DFT results

Formula, Symmetry, System, Theory, Remark, Result
boron monoarsenide (BAs), F4̄3m, "interstitial beryllium at the 30° Shockley partial with an boron core, Burgers vector 1/6⟨112⟩, line along ⟨110⟩, glide plane (111), core structure: glide set, with its core atoms paired along the line, one defect per 13.5 Å of line", r2SCAN, -, "dNN(Be), bulk, q = +2 2.07 Å; Löwdin charge of Be in the bulk, charge state +2 1.60 e"
interstitial Be in organosilicate glass (SiCOH) with a CH3/Si ratio of 2/3, -, "defect charge +1, energetically preferred site of each cell, arithmetic mean over cells", r2SCAN, this method missed its lab check; the glass is a bond-switching model, shortest Be–X distance (X = any atom) 1.46 Å
InP, F-43m, "Be on In's site at the P core of the perfect 60° dislocation, Burgers vector 1/2⟨110⟩, line along ⟨110⟩, glide plane (111), core structure: glide set, with a 5/7 ring and a single period, one defect per 16.7 Å of line", r2SCAN, -, "Be nearest-neighbour distance at the dislocation core (q = +1) 2.14 Å; Loewdin partial charge of the beryllium atom at the dislocation core, for overall defect charge +1 1.38 e; distance from the dislocation core center to the most stable site, q = +1 3.1 Å; excess Voronoi volume of its most stable site in the clean dislocation core, for charge state +1 -4.9 %"